Computed values

RPBE//rev-vdW-DF2 gives the HfSi(210) surface reaction SiHBr* → SiH* + Br* (Si-terminated slab, cell edges b < c < a) (remark: not checked against measurements) a reaction energy for separately adsorbed reactants and products of -0.22 eV.

ωB97M-V/SMD//B3LYP-D4 gives the Si-N cleavage reaction in silicon nitride wet etching by aqueous HF2⁻ (model cluster Si(NHSiH3)2(NH2)-NHSiH3) (1 M etchant, 3 more waters treated explicitly, associative channel) (remark: this method missed its lab check) an E(adduct INT4) − E(separated reactants) of -74.0 kJ/mol.

HSE06 predicts that near-interface C_O plus F in an a-HfO2/a-In2O3 stack (2.3 Å from interface 1 on the amorphous In2O3 side) (remark: one site in one model; includes a wider rearrangement of the stack; a lower state of another sort isn't counted; an unsure charge correction; not checked against measurements) has an E_bind (> 0 if bound) relative to interstitial F 5.8 Å into amorphous In2O3, EF at VBM (a-In2O3) of 0.61 eV, an Eb(F) referenced to F interstitial 5.8 Å inside a-In2O3, bound > 0, EF = midgap of a-In2O3 of 0.61 eV and a F binding energy relative to interstitial F 5.8 Å into a-In2O3, positive if bound, EF at the CBM of a-In2O3 of 0.61 eV.

vdW-DF2 gives SiH2Cl2 on the 0.25 ML fcc-O (2×2) precovered Pt(111) surface (coverage 0.94 per nm², reacted: split into SiCl2 (on O and Pt), H (on Pt) and OH (with O from the surface, unbound), 2 Si-H bonds opened) (remark: not checked against measurements; other products may be lower) an adsorption energy with surface reaction, referenced to the gas-phase molecule (exothermic negative) of -2.71 eV.

r2SCAN gives an O atom (bonded to 1 In and 2 Ga at 1.88 to 2.15 Å) in amorphous 2:3:1 indium-gallium-zinc oxide (no defects, quench #8) (remark: such values missed their lab check; a learned potential made the glass) a ¹⁷O quadrupole coupling C_Q (eQV_zz/h) of 5.46 MHz and a quadrupole asymmetry parameter η of 0.15.

HSE06 ΔSCF on r2SCAN+rVV10 geometries gives a Cl atom (in AlCl; bonded to Al) of the adsorbed product of the step O-H* + O-AlCl2* → (O)2AlCl* + HCl (earlier: AlCl3 monomer binds at O-H and loses Cl as HCl) on OH-terminated α-cristobalite SiO2(101) bearing 4.9 single Si–OH groups per square nanometer (areal coverage of 0.61 per square nanometer) (remark: its lab check passed, but had no case like this; the product may have lower forms) a Cl 2p3/2 core ionization energy (relative to the vacuum level of the surface with no adsorbate, calibrated using one experimental peak) of 204.95 eV.

HSE06 on r2SCAN geometries gives an O atom (bonded to 2 In and 1 Ga; 3.38 Å from the defect) at an O vacancy with one H 2.8 Å away (charge -1; as H on metal; the missing O was bonded to 2 In and 2 Ga; the metals nearest to the vacant site are In at 1.8 Å, Ga at 1.9 Å, In at 2.2 Å, Ga at 2.5 Å and Ga at 3.6 Å) in amorphous InGaO_x (In/Ga = 2/1) (remark: such values missed their lab check; a learned potential made the glass; metals trap two of the electrons, and in HSE06 such forms are almost never as stable as charge +1; includes a lasting rearrangement of the glass) a ¹⁷O quadrupole coupling C_Q (eQV_zz/h) of 4.85 MHz.

a mean-field microkinetic model on rev-vdW-DF2 (worse than guessing on published processes) gives thermal ALD of MoSi2 on Mo/Si-terminated tetragonal MoSi2(110) from MoCl4, then Si3H8 (doses: 10 Pa for 2 s then 100 Pa for 10 s, with 5 s purges) (remark: this model missed its lab check; self-limited growth; the amount may depend on the film's assumed reach) a net Mo GPC at 300 °C of 17 atoms/nm², a net Si GPC at 300 °C of 35 atoms/nm², a net Mo GPC at 400 °C of 26 atoms/nm² and a net Si GPC at 400 °C of 51 atoms/nm².

HSE06 on r2SCAN geometries gives an O atom (bonded to 2 In and 2 Zn at 1.94 to 2.27 Å) in amorphous 2:1:3 indium-gallium-zinc oxide (no defects, quench #4) (remark: such values missed their lab check; a learned potential made the glass; the sign means little, as η is near 1) a ¹⁷O quadrupole coupling C_Q (eQV_zz/h) of -2.59 MHz.

r2SCAN on HSE06 geometries predicts that silicon-site manganese (MnSi) in zinc-blende SiGe (#216) (an ordered alloy, charge +1, spin 1, about Td symmetry, nucleus: Si with 4 Ge at 2.40 Å, 6.79 Å from the atom with the most spin, mean of 12 alike) (remark: may be spin-contaminated) has a spin density integrated over the atom's Voronoi cell of -0.004 electrons.

r2SCAN gives an O atom (bonded to 3 In at 2.02 to 2.09 Å) in amorphous In-Ga oxide (In:Ga = 3:1) (defect-free, quenched sample 7) (remark: such values missed their lab check; a learned potential made the glass) a ¹⁷O quadrupole coupling C_Q (eQV_zz/h) of 5.51 MHz and a quadrupole asymmetry parameter η of 0.14.

r2SCAN molecular dynamics gives one impact of a neutral 25 eV Ar atom on clean Si(100)-p(2×2) asymmetric-dimer surface after addition of 8.5 F/nm² (incidence normal to the surface, impact site 0.1 Å from the uppermost Si atom, passing 0.78 Å from F sitting 1.4 Å above the top and 0.10 Å from Si sitting at the top, target at 0 K, depths relative to the host's topmost atom, positive down) (remark: one trajectory, not a mean) an increase in potential energy at t = 93.5 fs of 11.94 eV, an increase in potential energy at t = 178.2 fs of 18.74 eV, an increase in potential energy at t = 262.2 fs of 14.72 eV, an increase in potential energy at t = 387.8 fs of 11.84 eV, an increase in potential energy at t = 471.2 fs of 10.68 eV and an increase in potential energy at t = 512.7 fs of 10.79 eV.

LAK on r2SCAN geometries gives an O atom (bonded to 4 In; 2.99 Å from the defect) at interstitial H (charge -1; as a hydroxyl; nearest metals In at 2.6 Å, In at 2.6 Å, In at 2.8 Å, In at 2.9 Å and Zn at 2.9 Å) in amorphous In-Ga-Zn oxide (In:Ga:Zn = 10:1:1) (remark: such values missed their lab check; a learned potential made the glass; metals trap two of the electrons, and in HSE06 such forms are almost never as stable as charge +1; includes a lasting rearrangement of the glass) a ¹⁷O quadrupole coupling C_Q (eQV_zz/h) of 1.54 MHz.

r2SCAN on PBEsol geometries gives randomly distributed Ga_Al substitutional defects in CuAl2 (#140) (37% of Al sites, equivalent to 24.8 per 100 total lattice sites) a rough proportion of the projected density of states (PDOS) at the Fermi energy due to copper of 43 %, a rough proportion of the projected density of states (PDOS) at the Fermi energy due to aluminum of 22 % and a rough proportion of the projected density of states (PDOS) at the Fermi energy due to gallium of 35 %.

a mean-field microkinetic model on rev-vdW-DF2 (worse than guessing on published processes) gives Mo deposition on an Mo(111) substrate by thermal ALD with sequential exposures to MoO2Br2 and then HCOOH (doses: 10 Pa for 2 s then 100 Pa for 10 s, with 5 s purges) (remark: this model missed its lab check; a real surface may go on oxidising; no growth of Mo, with solid MoO2 favoured; that may be false, as this functional puts deposition too far uphill) a net Mo GPC at 100 °C of 0.00 atoms/nm², a net Mo GPC at 200 °C of 0.00 atoms/nm², a net Mo GPC at 300 °C of 0.00 atoms/nm² and a net Mo GPC at 400 °C of 0.00 atoms/nm².

B3LYP-D4/C-PCM with 12 explicit outer waters predicts that [Te(C6H4O2)(OH)2(H2O)](aq) (square pyramidal, singlet, ligand bound by 2 phenolic O; ligand, in any protonation state: catecholate) has a d_mean(Te–O_phenolic) of 2.087 angstrom, a Te–O(H) bond length (avg.) of 2.006 angstrom, an average Te–O distance to the coordinated water molecules of 2.681 angstrom, a number of solute–H···OH₂ hydrogen bonds to the outer waters of 4 and a number of H-bonds accepted by the solute from the outer waters of 4.